Calculated properties

At the RPBE//rev-vdW-DF2 level, the (001) facet of θ-CuAl2, Al-terminated, with adsorbed NH3 (periodic surface cell of 1.46 square nanometres) (remark: not checked against measurements) shows a mean energy of adsorption per adsorbed species at 0.7 nm⁻² (more negative = stronger binding, zero = unbound) of -0.58 eV, a mean energy of adsorption per adsorbed species at 2.7 nm⁻² (more negative = stronger binding, zero = unbound) of -0.50 eV, a mean energy of adsorption per adsorbed species at 4.1 nm⁻² (more negative = stronger binding, zero = unbound) of -0.37 eV and a mean energy of adsorption per adsorbed species at 5.5 nm⁻² (more negative = stronger binding, zero = unbound) of -0.29 eV.
At the r²SCAN+rVV10//rev-vdW-DF2 level, the elementary step CH3CH(CH3)NCHCHNH* → CH3CH(CH3)NCHCHN* + H* at the Ni/Si-terminated (111) surface of NiSi (remark: the same calculation in rev-vdW-DF2 missed its lab check; the surface itself rearranges) shows an intrinsic activation energy of the surface step, from the adsorbed reactant of 1.47 eV.
At the r2SCAN level, Cl_i in a-In-Zn-O (In:Zn = 2:1) (at a site where it rests at charge -1 as a chloride ion, with Cl bonded to Zn at 2.41 Å, Zn at 2.56 Å, In at 2.70 Å, In at 2.72 Å, In at 2.97 Å, Fermi level at the conduction band minimum, against ½Cl2) (remark: a learned potential made the glass; not checked against measurements; one site in one model) shows an E_f (q = -1) of -0.29 eV.
At the CCSD(T)//ωB97X-D3(BJ) level, the gas-phase dissociative electron attachment e⁻ + TeEtCl → TeCl + C2H5⁻ (remark: not checked against measurements) shows a thermodynamic threshold energy at 0 K of 2.41 eV.
At the r²SCAN+rVV10//rev-vdW-DF2 level, the loss of one H atom from adsorbed CH3CHNHCH3 to the Ru(0001) surface, leaving CH3CNHCH3* and H* (remark: not checked against measurements) shows an energy of reaction with all species adsorbed separately of -0.31 eV.
According to transition-state theory on optB88-vdW//r²SCAN+rVV10, the reaction Ru(cymene)(chd·H)* + H2 → Ru(chd·H)(H2)* + cymene (with further changes of bonds) on methylated amorphous SiO2 (a model of SiOCH), with 2.8 Si-CH3 and 1.4 OH per nm², carrying the product of O-H* + Ru(cymene)(chd) → O-Ru(cymene)(chd·H)* (1.45 nm² surface unit cell, gas-phase pressure of 10 Pa) (remark: not checked against measurements; a lower path may exist; one patch of a glass that a learned potential made; other bonds change too; the slab may have a lower form; with estimated vibrations) has a log10 of the net turnover frequency in s⁻¹ at 150 °C, neglecting competing reactions of -11.4, a log10 of the net turnover frequency in s⁻¹ at 250 °C, neglecting competing reactions of -8.5, a log10 of the net turnover frequency in s⁻¹ at 350 °C, neglecting competing reactions of -6.5 and a log10 of the net turnover frequency in s⁻¹ at 450 °C, neglecting competing reactions of -5.1.
At the transition-state theory with Eckart tunneling on ωB97M-V//ωB97X-D3(BJ) level, the metathesis reaction Rh(CH2CHCH2)3 + AlH(CH3)2 → RhH(CH2CHCH2)2 + Al(CH2CHCH2)(CH3)2 in the gas phase (remark: not checked against measurements) shows a common logarithm of the limiting high-pressure reaction probability per collision at 100 °C of -8.6, a common logarithm of the limiting high-pressure reaction probability per collision at 200 °C of -8.1, a common logarithm of the limiting high-pressure reaction probability per collision at 300 °C of -7.8 and a common logarithm of the limiting high-pressure reaction probability per collision at 400 °C of -7.6.
At the LC-ωPBE-D3(BJ)/SMD//B3LYP-D4 with no outer waters and a literature proton hydration energy level, the aqueous equilibrium [VO3(OH)]²⁻ ⇌ [VO4]³⁻ + H⁺ (remark: the same calculation in ωB97M-V/SMD missed its lab check; the method's mean absolute error on like measurements is 4.1 log units) shows a −log₁₀ K_a (T = 25 °C) of 27.1.
At the transition-state theory on HSE06-D3(BJ)//r²SCAN+rVV10 level, the reaction O-[C6H11]* + Hf(NMe2)4 → O-Hf(NMe2)3* + [C6H11]NMe2 (Hf(NMe2)4 = tetrakis(dimethylamido)hafnium) at a full inhibitor layer of 3-hexyne (bound by hexyne + H* → C6H11*; 2.5 per nm²) on a-HfO2 (6.7 OH/nm²) (1.19 nm² surface unit cell, gas-phase pressure of 10 Pa) (remark: not checked against measurements; an unconfirmed saddle; one patch of a glass that a learned potential made; with estimated vibrations) shows an Arrhenius activation energy of the surface reaction starting from the adsorbed state at 250 °C of 1.74 eV, a log10 of the rate constant from the adsorbed state in s⁻¹ at 250 °C of -7.7, a decadic logarithm of the reverse reaction rate constant, k in s⁻¹, at 250 °C of -1.9 and a decadic logarithm of the reaction probability per incident molecule at 250 °C of -20.4.
According to a collision-limit estimate on ωB97M(2)//PBE0-D3(BJ), the gas-phase reaction InMe2(NC4H8) → InMe2 + NC4H8 (NC4H8: pyrrolidino) (remark: not checked against measurements) has a log10 k_∞ (s⁻¹), upper bound, 200 °C of -10.1, a log10 k_∞ (s⁻¹), upper bound, 300 °C of -4.9 and a log10 k_∞ (s⁻¹), upper bound, 400 °C of -1.2.
At the HSE06 level, a copper-for-zinc substitution in ZnO (charge 0, spin 1/2, about Cs symmetry, nucleus: Cu with 4 O at 1.89 to 2.01 Å, part of the defect and with the most spin) (remark: transition-metal guests' couplings missed their lab check; much of the isotropic part may be the PAW potential's error; its structure isn't quite that of the measured centre; the orbital term is left out, and may be large) shows a ⁶³Cu A-tensor eigenvalue with the smallest absolute value of 390 MHz, a ⁶³Cu principal hyperfine coupling constant (intermediate in magnitude) of -461 MHz, a largest-magnitude principal ⁶³Cu HFCC of -591 MHz and a core-polarization contribution to the isotropic hyperfine coupling constant of ⁶³Cu of -248 MHz.
At the HISS level, amorphous InGaZnO4 containing an Cl_i defect (at a site where it rests at charge -1 as a chloride ion, with Cl bonded to In at 2.65 Å, Zn at 2.75 Å, Zn at 2.75 Å, In at 2.95 Å, Fermi level at the conduction band minimum, against ½Cl2) (remark: a learned potential made the glass; not checked against measurements; one site in one model) shows an E_f (q = -1) of -1.31 eV.
According to rev-vdW-DF2, the reaction Ni(tmeda)Cl2* + SiH3* → Ni(tmeda)Cl* + SiH3Cl* on Ni-terminated δ-Ni2Si(100) (axes b < a < c) (tmeda: tetramethylethylenediamine) (remark: this method missed its lab check) has an activation energy relative to the separately adsorbed reactants of 1.30 eV.
According to r²SCAN+rVV10, Sc-substituted wurtzite AlN (33.3% cation-site substitution) ((0001) epitaxial film, -3% biaxial strain, alloy modeled by one Al32Sc16N48 SQS) has an effective coordination number (ECN) of Al of 4.0, a mean bond length around Al of 1.886 Å, an effective coordination number (ECN) of Sc of 4.0, a mean bond length around Sc of 2.049 Å, an effective coordination number (ECN) of N of 3.8 and a mean bond length around N of 1.923 Å.
At the r²SCAN + Boltzmann transport with electron-phonon scattering level, tetragonal MoNi4 (I4/m, no. 87) (remark: this method missed its lab check) shows a ρ_ph along the a axis at 295 K of 38.3 μΩ cm, an electrical resistivity due to phonon scattering at 295 K, current along c of 26.1 μΩ cm, a phonon-limited ρ (295 K, from direction-averaged σ) of 33.2 μΩ cm and an electron mean free path λ at 295 K, from the ρλ product and the phonon-limited resistivity of 3.22 nm.
At the r2SCAN level, copper at an interstitial site in 4H-SiC (4H host, defect charge +1) shows an on-site force constant of Cu along the softest direction of 14.8 eV/Å², an on-site force constant of Cu along the intermediate principal axis of 15.0 eV/Å² and a largest eigenvalue of the on-site force-constant matrix of Cu of 15.0 eV/Å².
At the r2SCAN level, the Σ85 (760)[001] symmetric tilt grain boundary in fcc Ir (remark: not checked against measurements; a lower structure may exist; the work of separation may be too high; may not be converged; may depend on the cell's size) shows a work of separation, W_sep of 5.15 J/m².
According to r²SCAN-D4//ωB97X-D3(BJ), the gas-phase dissociative ionization e⁻ + P(OMe)3 → P(OMe)2 + OCH3⁺ (rearranged) + 2 e⁻ (remark: not checked against measurements) has a thermodynamic threshold energy at 0 K of 11.10 eV.
At the rev-vdW-DF2 level, H absorbed interstitially just under the (111) surface of Cu (areal hydrogen concentration 2.0 nm⁻², lowest-energy configuration with the atom 2.15–4.3 Å below the surface) shows a lowest of the three vibrational frequencies of H (host atoms fixed) of 672 cm⁻¹, a H vib. freq. (fixed host, 2nd highest of 3 modes) of 680 cm⁻¹ and a H vib. freq. (fixed host, max. of 3 modes) of 698 cm⁻¹.
At the PBEsol + harmonic transition-state theory on rescaled r²SCAN geometries and vibrations level, boron hopping between interstitial positions in cubic NiAl (Pm-3m, no. 221) (P_B2H6 = P_H2 = 1 bar, hypothetical dilute solution with compound formation suppressed) (remark: not checked against measurements; one hop wasn't confirmed by a DFT saddle, so a barrier may be higher; a lower path may have been missed) shows a log10 P (permeability in atoms/m/s, T = 100 °C) of -11.1, a log10 P (permeability in atoms/m/s, T = 400 °C) of 5.8 and a log10 P (permeability in atoms/m/s, T = 800 °C) of 13.8.
According to r²SCAN ΔSCF on HSE06 geometries, an O atom (bonded to 2 Si at 1.64 to 1.66 Å with an angle of 130°; 2.5 Å from the defect's centre; 0.9 Å into the amorphous SiO2 from the interface) at interstitial H (charge +1; 1.2 Å into the Si from the interface) in a stack of SiO2 on (110) silicon (remark: atoms' shifts narrowly missed their lab check; one small model of the interface; includes a wider rearrangement of the stack) has an oxygen 1s binding energy minus its average over the interior of the amorphous SiO2 lacking the defect of -0.07 eV.
According to rev-vdW-DF2, the CF3CHO adsorbate on Rh(111) has a closest O(ads)–Rh(surf) contact of 2.15 Å, a closest C(ads)–Rh(surf) contact of 2.07 Å, an intramolecular O–C bond length of the adsorbed species of 1.39 Å, an intramolecular C–H bond length of the adsorbed species of 1.11 Å, an adsorbate C–C bond length of 1.52 Å and a longest C-F bond length in the adsorbate of 1.37 Å.
At the optB88-vdW//r²SCAN+rVV10 level, Mo(C6H6)2 adsorbed on a full inhibitor layer of (dimethylamino)trimethylsilane (bound by SiMe3(NMe2) + H* → SiC3H9* + C2H7N; 2.7 per nm²) on a-Al2O3 (7.2 OH/nm²) (1.11 nm² periodic slab model) (remark: not checked against measurements; a structure isn't fully relaxed; one patch of a glass that a learned potential made; the slab has a lower form) shows an adsorption energy for molecular (undissociated) adsorption, negative if favorable of -0.82 eV.
According to RPBE//rev-vdW-DF2, the conversion of Ir(CH2CHCH2)(CO)3* + H* into Ir(CO)3* + CH3CHCH2* on the Si-terminated IrSi(011) slab (bulk cell with b < a < c) (remark: this method puts whole depositions too far uphill) has an energy of reaction with all species adsorbed separately of -1.00 eV.